Calculated properties

According to HISS, As-vacancy defect near the interface between Al$_2$O$_3$ and In$_{0.5}$Ga$_{0.5}$As(110) (distance into In$_{0.5}$Ga$_{0.5}$As from interface 1 of 7.1 Å, interface 1 being the upper (110) face of In$_{0.5}$Ga$_{0.5}$As against Al$_2$O$_3$, neighbours 2 Ga + 2 In) (remark: one site in one model; a metastable level in HSE06; the same calculation in HSE06 missed its lab check) has a (0/-1) charge transition level above the VBM of In$_{0.5}$Ga$_{0.5}$As of 0.70 eV.